DFT results

- CdZnSeTe in R3m, #160: PET-OMat-S (machine-learned potential) heat of formation -0.56 eV per atom